Formula; Space group; System; Functional; Remark; Heat of formation [eV atom⁻¹]; experiment
InSb3Se3Te3; R3m; -; PBE+D3(BJ); -; -0.22; -
vanadium molybdenum chloride (VMoCl6); P-31m; -; vdW-DF-cx; -; -1.27; -
Nb2S5; Pbam; -; DFT-PBE; -; -0.65; -
hafnium titanium vanadium nitride (HfTi2V2N5); R3m; -; DFT-PBE; -; -1.41; -
AlB2P3; Fmm2; -; rev-vdW-DF2; -; 0.12; -
In4GaAsSb4; Cm; -; rSCAN; doubtful: it includes the strain energy of another functional's geometry; -0.26; -
Au-Ag-Pd compound Au2Ag3Pd3; P4mm; -; DFT-PBEsol; -; -0.08; -
Nb-W compound NbW4; C2/m; -; PET-MAD-S 1.6 (machine-learned potential); -; -0.03; -
ZrHf3O8; Cm; -; DFT-PBE; -; -3.50; -
Al2NP; P3m1; -; DFT-PBE; -; -0.69; -
lead tin titanium oxide (Pb2SnTiO6); P4/mmm; -; DFT-PBEsol; -; -1.88; -
Nb4SbAsP2; Pc; -; DFT-PBEsol; -; -0.72; -
HfSn3O8; P2/m; -; DFT (LDA); -; -2.55; -
Na4MnAuO5; Cmcm; -; PBE+U; -; -1.56; -
SbAlPAs; Pmm2; -; DFT-PBEsol; -; -0.05; -
yttrium niobium oxide (YNbO4); I-4m2; -; DFT-PBE; doubtful: it includes the strain energy of another functional's geometry; -3.10; -
ZrVSi2; Pmmm; -; DFT-PBE; -; -0.34; -
SnGe3Te4; R3m; -; DFT-PBEsol; -; -0.12; -
In4Al2N3As3; Pmm2; -; PBE+D3; -; -0.16; -
GaAl4BN6; P3m1; -; MACE-MPA-0 (machine-learned potential); -; -1.07; -
YAlN2; P-6m2; -; PET-OMat-S (machine-learned potential); -; -1.12; -
copper tantalum sulfide (CuTaS3); Amm2; -; DFT-PBEsol; -; -0.51; -
Cu2SnGeO6; R3; -; DFT-PBEsol; -; -1.16; -
rutile SnO2; -; -; DFT-PBEsol; doubtful; -1.77; formation enthalpy = -138.8 kcal/mol, or -2.006 eV/atom (rutile)
ThSi; P63/mmc; started as NiAs type; DFT-PBEsol; -; -0.32; ThSi (Pnma): formation enthalpy = -126 kJ/mol (298 K)
SbB3N4; Pmm2; -; DFT (LDA); doubtful: it includes the strain energy of another functional's geometry; -0.18; -
sodium zinc selenide (Na2ZnSe2); Ibam; -; DFT-PBE; -; -0.94; -
tungsten molybdenum oxide (W3MoO12); Pmm2; -; DFT-PBE; -; -2.11; -
tungsten platinum sulfide (WPtS4); R3m; -; PBE+D3(BJ); -; -0.35; -
MgGa2SiO6; P-6m2; -; DFT-PBE; -; -1.98; -
CsSr2AsCl2; P-6m2; -; DFT-PBEsol; -; -1.70; -
Hg6SeS2Te3; P31m; -; DFT-PBE; doubtful; -0.17; -